Simulation summary

| formula | symmetry | case | functional | remark | result |
|---|---|---|---|---|---|
| rhombohedral WTi3C4 | R-3m, no. 166 | biaxially strained by +2% in the (0001) plane | PET-OMat-S (machine-learned potential) | - | energy relative to the unstrained cell 13.96 meV/atom; mean in-plane stress, positive in tension 10.71 GPa |
| trigonal Al2NP | P3m1, no. 156 | +2.4% (0001) biaxial strain, out-of-plane dimension fixed | PET-OMat-S (machine-learned potential) | - | energy relative to the unstrained cell 12.75 meV/atom; mean in-plane stress, positive in tension 5.239 GPa |
| monoclinic SnSi7Ge8 | Pm, no. 6 | +2% (100) biaxial strain, out-of-plane dimension fixed | PET-OMat-S (machine-learned potential) | - | energy relative to the unstrained cell 8.775 meV/atom; mean in-plane stress, positive in tension 2.959 GPa |
| orthorhombic YScAlN3 | Imm2, no. 44 | -3% (010) biaxial strain, out-of-plane dimension fixed | GGA-PBEsol | - | energy relative to the unstrained cell 36.79 meV/atom; mean in-plane stress, positive in tension -18.46 GPa |
| Na4LiBr5 | I4/mmm | +0.5% uniaxial strain along [001] | GGA-PBE | - | energy relative to the unstrained cell 0.069 meV/atom; uniaxial stress, positive in tension 0.167 GPa |
| orthorhombic CaCdAsI | Pmm2, no. 25 | under uniaxial strain of +3% in the [001] direction | PBE+D4 | - | energy relative to the unstrained cell 0.999 meV/atom; uniaxial stress, positive in tension 0.306 GPa |
| orthorhombic TiVMn2B2 | Fmm2, no. 42 | shear strain of +3% between the [010] and [100] directions | SevenNet-l3i5 (machine-learned potential) | - | energy relative to the unstrained cell 4.924 meV/atom; shear stress 5.219 GPa |
| orthorhombic InGaPSb | Pmm2, no. 25 | biaxially strained by -2.4% in the (001) plane | DFT-LDA | - | energy relative to the unstrained cell 9.651 meV/atom; mean in-plane stress, positive in tension -2.410 GPa |
| hexagonal NiAl7 | P-6m2, no. 187 | biaxially strained by +0.75% in the (0001) plane | EAM (force field) | - | energy relative to the unstrained cell 0.781 meV/atom; mean in-plane stress, positive in tension 1.025 GPa |
| orthorhombic YSc4N5 | Immm, no. 71 | biaxially strained by -1% in the (100) plane | PET-MAD-S 1.6 (machine-learned potential) | - | energy relative to the unstrained cell 3.293 meV/atom; mean in-plane stress, positive in tension -4.499 GPa |
| trigonal Sn3Ge4C | P3m1, no. 156 | -2.25% (10-10) biaxial strain, out-of-plane dimension fixed | GFN1-xTB (tight binding) | doubtful: the cells may differ in a second way, such as a distortion that only some of them made, so their differences needn't come from the stated change | energy relative to the unstrained cell 9.882 meV/atom; mean in-plane stress, positive in tension -3.754 GPa |
| orthorhombic BaSrZr2O6 | Amm2, no. 38 | biaxially strained by +1% in the (001) plane | rigid-ion Morse (force field) | doubtful | energy relative to the unstrained cell 2.993 meV/atom; mean in-plane stress, positive in tension 3.236 GPa |